formula; symmetry; theory; result
Cd4ZnSeTe4; I-4m2; r²SCAN; hole mass (harmonic mean over directions) 0.218 m_e
Pr2SeH4; R-3m; PBEsol+SOC; "density of states within about 0.2 eV of the Fermi level 1.982 states/eV per atom; largest spin moment on one atom 1.813 μB; largest orbital moment on one atom, in size 1.353 μB"